We ran r²SCAN+rVV10 on Na3YbCl6 (R3) and found that its mean Bader basin volume (Na) is 9.2 Å³, its mean Bader basin volume (Yb) is 13.7 Å³ and its mean Bader basin volume (Cl) is 34.3 Å³.
We ran r²SCAN+rVV10 on TlBiSnTe3 (P21/m) and found that its mean Bader basin volume (Tl) is 32.2 Å³, its mean Bader basin volume (Bi) is 26.1 Å³, its mean Bader basin volume (Sn) is 27.0 Å³ and its mean Bader basin volume (Te) is 41.0 Å³.
When C10H9NO (P21) is calculated with r²SCAN+rVV10, the mean Bader basin volume (C) is 9.7 Å³, the mean Bader basin volume (H) is 5.9 Å³, the mean Bader basin volume (O) is 18.3 Å³ and the mean Bader basin volume (N) is 22.5 Å³.
We ran r2SCAN on Y3NiRh2 (P4/mmm) and found that its mean Bader basin volume (Y) is 14.9 Å³, its mean Bader basin volume (Ni) is 22.5 Å³ and its mean Bader basin volume (Rh) is 25.5 Å³.
We ran r2SCAN on HfTi5C3 (C2/m) and found that its mean Bader basin volume (Hf) is 17.1 Å³, its mean Bader basin volume (Ti) is 12.1 Å³ and its mean Bader basin volume (C) is 15.3 Å³.
When Ca2Zn4SnGe3 (P-4m2) is calculated with r2SCAN, the mean Bader basin volume (Ca) is 14.9 Å³, the mean Bader basin volume (Zn) is 17.2 Å³, the mean Bader basin volume (Sn) is 26.4 Å³ and the mean Bader basin volume (Ge) is 25.4 Å³.
When Mg4Ir2SnGe (P-6m2) is calculated with r2SCAN, the mean Bader basin volume (Mg) is 6.4 Å³, the mean Bader basin volume (Ir) is 37.1 Å³, the mean Bader basin volume (Sn) is 24.1 Å³ and the mean Bader basin volume (Ge) is 22.2 Å³.
We ran r2SCAN on Y3PdAu2 (P4/mmm) and found that its mean Bader basin volume (Y) is 15.6 Å³, its mean Bader basin volume (Pd) is 28.0 Å³ and its mean Bader basin volume (Au) is 30.1 Å³.
We ran r²SCAN+U on CoTi4(PO4)6 (R-3) and found that its mean Bader basin volume (Co) is 10.9 Å³, its mean Bader basin volume (Ti) is 6.8 Å³, its mean Bader basin volume (P) is 2.8 Å³ and its mean Bader basin volume (O) is 15.7 Å³.
When Na2NbPN4 (I-4) is calculated with r2SCAN, the mean Bader basin volume (Na) is 9.2 Å³, the mean Bader basin volume (Nb) is 12.1 Å³, the mean Bader basin volume (P) is 3.7 Å³ and the mean Bader basin volume (N) is 18.5 Å³.
When Yb5Ge4 (Pnma) is calculated with r2SCAN, the mean Bader basin volume (Yb) is 17.7 Å³ and the mean Bader basin volume (Ge) is 31.7 Å³.
When PdC10N2H10Cl4 (C2/m) is calculated with r²SCAN+rVV10, the mean Bader basin volume (N) is 12.7 Å³, the mean Bader basin volume (H) is 4.7 Å³, the mean Bader basin volume (Pd) is 18.0 Å³, the mean Bader basin volume (C) is 9.6 Å³ and the mean Bader basin volume (Cl) is 29.2 Å³.
When TlBa3I2 (Immm) is calculated with r²SCAN+rVV10, the mean Bader basin volume (Tl) is 62.0 Å³, the mean Bader basin volume (Ba) is 32.5 Å³ and the mean Bader basin volume (I) is 52.8 Å³.
We ran r2SCAN on Ca4Cu2Au5 (P2/m) and found that its mean Bader basin volume (Ca) is 13.7 Å³, its mean Bader basin volume (Cu) is 20.3 Å³ and its mean Bader basin volume (Au) is 29.2 Å³.
When MgAs2S4 (C2/m) is calculated with r²SCAN+rVV10, the mean Bader basin volume (Mg) is 5.6 Å³, the mean Bader basin volume (As) is 18.2 Å³ and the mean Bader basin volume (S) is 27.4 Å³.
When Zr4C2Sb (Cmcm) is calculated with r2SCAN, the mean Bader basin volume (Zr) is 14.8 Å³, the mean Bader basin volume (C) is 16.0 Å³ and the mean Bader basin volume (Sb) is 30.1 Å³.
When Ba3PN (P63/mmc) is calculated with r²SCAN+rVV10, the mean Bader basin volume (Ba) is 27.5 Å³, the mean Bader basin volume (P) is 45.6 Å³ and the mean Bader basin volume (N) is 16.4 Å³.
We ran r2SCAN on Hf3TiSn2C2 (P3m1) and found that its mean Bader basin volume (Hf) is 13.7 Å³, its mean Bader basin volume (Ti) is 10.2 Å³, its mean Bader basin volume (Sn) is 27.1 Å³ and its mean Bader basin volume (C) is 14.2 Å³.
We ran r²SCAN+U on Ti2WO6 (C2/m) and found that its mean Bader basin volume (Ti) is 6.8 Å³, its mean Bader basin volume (W) is 11.1 Å³ and its mean Bader basin volume (O) is 11.9 Å³.
We ran r²SCAN+U on graftonite-type manganese(II) orthophosphate and found that its mean Bader basin volume (Mn) is 11.3 Å³, its mean Bader basin volume (P) is 2.7 Å³ and its mean Bader basin volume (O) is 14.6 Å³.
We ran r2SCAN on ZrTiIn2 (P4/mmm) and found that its mean Bader basin volume (Zr) is 18.1 Å³, its mean Bader basin volume (Ti) is 14.5 Å³ and its mean Bader basin volume (In) is 25.0 Å³.
When NiAu2Sb6 (P-31m) is calculated with r²SCAN+rVV10, the mean Bader basin volume (Ni) is 15.6 Å³, the mean Bader basin volume (Au) is 23.4 Å³ and the mean Bader basin volume (Sb) is 26.2 Å³.
When Sr3ZnO4 (Cmmm) is calculated with r2SCAN, the mean Bader basin volume (Sr) is 16.2 Å³, the mean Bader basin volume (Zn) is 12.7 Å³ and the mean Bader basin volume (O) is 15.8 Å³.
When YbZr2Ru3 (P4/mmm) is calculated with r2SCAN, the mean Bader basin volume (Yb) is 14.4 Å³, the mean Bader basin volume (Zr) is 13.0 Å³ and the mean Bader basin volume (Ru) is 22.1 Å³.